Simulation summary

Bi2Si3O9 (P63/m), O vacancy (VO), Wyckoff site 6h, x = 0.06, y = 0.81, z = 0.25, growth conditions giving the lowest defect formation energy; r2SCAN with HSE06 band edges (remark: further charges may be stable); ΔH_f (E_F = E_VBM + E_g/2) 3.43 eV
Zr2PbC MAX phase, (10-10) face, Pb (out of Zr2Pb) termination above 2 Zr (out of Zr2Pb) and 2 C; r²SCAN; isotropic part of the surface stress tensor (positive for tension) 1.7 N/m
ordered Hf0.5Zr0.5O2 (Pc), complex formed by a C substitutional on O and a La substitutional on Zr (CO–LaZr), chemically ordered alloy; HSE06 (remark: the host may rearrange around C_O–La_Zr(+3)); (3+/+) thermodynamic transition level above the valence band edge 2.92 eV; (3+/+) thermodynamic transition level below the conduction band edge 2.66 eV
GaS (P-6m2), P substitutional on S (PS), Wyckoff position 2i (2/3, 1/3, 0.15); r2SCAN+rVV10 with HSE06 band edges; (0/-) thermodynamic transition level above the valence band edge 0.53 eV; (0/-) thermodynamic transition level below the conduction band edge 1.87 eV